DFT (PBEsol) predicts that the neutral v_N defect (site 3 of 4) in Hf₅VC₂N₄ (P3m1) (relative to the pure elements, supercell of 48 atoms) (remark: doubtful: the cells may differ in a second way, such as a distortion that only some of them made, so their differences needn't come from the stated change) has a formation energy E_f of 3.3 eV.
PET-OMat-S (machine-learned potential) predicts that the neutral V_Ca defect (8-fold site) in Ca₃IrSn₃ (P-1) (relative to the pure elements, supercell of 28 atoms) has a formation energy E_f of 2.5 eV.
DFT (r2SCAN) gives the neutral P_Al defect (site 5 of 5) in GaAl₅P₃As₃ (Pmm2) (relative to the pure elements, supercell of 24 atoms) a formation energy E_f of 3.2 eV.
r2SCAN+SOC gives the neutral V_As defect (site 1 of 3) in Ga₈As₃Sb₅ (P1) (relative to the pure elements, supercell of 32 atoms) (remark: doubtful: it includes the strain energy of another functional's geometry) a formation energy E_f of 3.0 eV.
PET-OMat-S (machine-learned potential) gives the neutral V_C defect in Ti₄SiC₂Sb (P-6m2) (relative to the pure elements, supercell of 32 atoms) a formation energy E_f of 2.8 eV.
DFT (r2SCAN) gives the neutral Ge_Si defect (next to 4 Sn) in Sn₅GeSi₄ (Cm) (relative to the pure elements, supercell of 30 atoms) a formation energy E_f of -0.2 eV.
r2SCAN+SOC predicts that the neutral Cu_Al defect (site 1 of 6) in Ru₂Ni₃CuAl₆ (P4mm) (relative to the pure elements, supercell of 48 atoms) (remark: doubtful: it includes the strain energy of another functional's geometry) has a formation energy E_f of 2.4 eV.
hybrid DFT (HSE06) predicts that the neutral V_Pt defect (site 4 of 5) in MoFePt₁₄ (P4/mmm) (relative to the pure elements, supercell of 32 atoms) (remark: doubtful: it includes the strain energy of another functional's geometry) has a formation energy E_f of 1.6 eV.
DFT-LDA predicts that a neutral Ta vacancy in TaRhCuGa (F-43m) (32-atom cell, from the pure elements) (remark: doubtful: it includes the strain energy of another functional's geometry) has a formation energy E_f of 0.5 eV.
r2SCAN+D3(BJ)-ATM predicts that the neutral Oᵢ defect in TiMo₂SiC₄ (P3m1) (relative to the pure elements, supercell of 32 atoms) has a formation energy E_f of -1.5 eV.
rVV10 gives the neutral Ptᵢ defect in Pt₅S₄Se₆ (P-3m1) (relative to the pure elements, supercell of 60 atoms) a formation energy E_f of 1.5 eV.
MACE-MPA-0 (machine-learned potential) gives the neutral Sbᵢ defect in CaTlSbCl₆ (P312) (relative to the pure elements, supercell of 27 atoms) (remark: doubtful) a formation energy E_f of 1.5 eV.
DFT (PBEsol) predicts that the neutral V_Ba defect (next to 5 Ag and 2 Ga) in Ba₄Ag₃Ga (Pmm2) (relative to the pure elements, supercell of 32 atoms) has a formation energy E_f of 1.8 eV.
HSE06+D3(BJ) predicts that the neutral V_Cu defect in YCu₂Sb₂S₂O₄ (I4/mmm) (relative to the pure elements, supercell of 44 atoms) (remark: doubtful: it includes the strain energy of another functional's geometry) has a formation energy E_f of 1.7 eV.
r2SCAN+SOC predicts that the neutral W_V defect in Nb₂VWC₃ (R3m) (relative to the pure elements, supercell of 28 atoms) (remark: doubtful: it includes the strain energy of another functional's geometry) has a formation energy E_f of 0.7 eV.
r2SCAN+rVV10 predicts that the neutral Fᵢ defect in rubidium nickel tribromide (P6₃/mmc) (relative to the pure elements, supercell of 30 atoms) (remark: not the ground state) has a formation energy E_f of -0.4 eV.
hybrid DFT (HSE06) predicts that the neutral V_W defect (site 1 of 2) in TaW₂SnS₈ (P3m1) (relative to the pure elements, supercell of 36 atoms) (remark: doubtful: it includes the strain energy of another functional's geometry) has a formation energy E_f of 5.6 eV.
DFT-LDA predicts that the neutral Teᵢ defect in Sc₄P₃Te (P6₃/mmc) (relative to the pure elements, supercell of 48 atoms) (remark: doubtful: it includes the strain energy of another functional's geometry) has a formation energy E_f of 3.2 eV.
DFT (r2SCAN) gives the neutral Zn_Be defect (site 1 of 3) in Be₃CdZn₃S₇ (R3m) (relative to the pure elements, supercell of 42 atoms) a formation energy E_f of 0.2 eV.
DFT (r2SCAN) predicts that the neutral Cᵢ defect in Ba₂Au₃Zn₄Sn (P-4m2) (relative to the pure elements, supercell of 30 atoms) has a formation energy E_f of 2.5 eV.
hybrid DFT (HSE06) predicts that the neutral V_Zr defect (site 1 of 3) in Zr₈CO₃ (C2/m) (relative to the pure elements, supercell of 36 atoms) (remark: doubtful: it includes the strain energy of another functional's geometry) has a formation energy E_f of 3.8 eV.
hybrid DFT (HSE06) predicts that a neutral La-on-In antisite (11-fold site) in LaRuIn5 (P4/mmm) (28-atom cell, from the pure elements) (remark: doubtful: it includes the strain energy of another functional's geometry) has a formation energy E_f of 0.0 eV.
hybrid DFT (HSE06) predicts that the neutral V_O defect (5-fold site) in CaH₂O₂-II (relative to the pure elements, supercell of 40 atoms) has a formation energy E_f of 4.1 eV.
rSCAN predicts that the neutral V_Ga defect (site 1 of 2) in Ga₄Al₃As₇ (R3) (relative to the pure elements, supercell of 56 atoms) (remark: doubtful: it includes the strain energy of another functional's geometry) has a formation energy E_f of 4.1 eV.